| Formula | Case | Theory | Remark | Built-in bias from the top-minus-bottom electron barrier difference at zero electric displacement [V] |
|---|---|---|---|---|
| (001)-oriented polar orthorhombic Hf0.5Zr0.5O2 (space group Pca2_1) between short-circuited (110)-oriented tungsten electrodes | 8 cation planes thick, ordered alloy, bcc W strained to fit the film, abrupt single-domain model, polarization counted from cubic fluorite, with W in place of all the outermost cations and 1 O added for each outermost cation at its top interface | PBEsol on r²SCAN+rVV10 geometries | not checked against measurements; such voltages were far off in lab checks, mostly with the wrong sign | 0.05 |
| (001)-oriented polar orthorhombic Hf0.5Zr0.5O2 (space group Pca2_1) between short-circuited (110)-oriented molybdenum electrodes | thickness: 8 cation planes, alloy: ordered, electrodes: bcc Mo strained to the film, model: abrupt, single-domain, P reference: cubic fluorite, top interface: 1/2 added N per outermost cation | RPBE on r²SCAN+rVV10 geometries | not checked against measurements; such voltages were far off in lab checks, mostly with the wrong sign | -0.03 |